Calculated properties

We ran r2SCAN+rVV10 on Mg4HgO5 (space group C2/m) and found that its net magnetic moment is 0.00 μB per atom. When TiTa2Nb2S8 (space group P-6m2) is calculated with r²SCAN, the largest atomic moment is 0.55 μB, the magnetisation is 0.01 T and the size of the spin polarisation at Fermi level is 49 %. We ran r2SCANh on calcite-type VBO3 and found that its band gap by r2SCANh is 1.90 eV and its excess of the least direct gap over the band gap by r2SCANh is 0.07 eV. When NiAuSn2Bi4 (space group Pmn2_1) is calculated with r2SCAN+rVV10, the formation energy is 0.05 eV per atom. We ran r²SCAN on Co4MnSe8 (space group F-43m) and found that its lead of parallel spins with both orders on one structure is 45.6 meV per magnetic atom, its change of the lead of parallel spins for each 1% more volume is 0.89 meV per magnetic atom, its size of the moments with parallel spins over that in the opposed order is 1.02 and its excess volume of parallel spins over the opposed order is 0.08 %. When the (100) surface of CrGe (space group P213) is calculated with r²SCAN, the surface energy is 1.15 J/m². When TiIrF5 (space group P-1) is calculated with r2SCAN+U, the volume is 12.9 Å³ per atom. We ran r²SCAN on Li14MgNi3N6 (space group P31m) and found that its density is 2.42 g/cm³, its energy above competing phases is 60 meV/atom, its cohesive energy is 3.18 eV/atom and its states at Fermi level is 0.25 per eV per atom.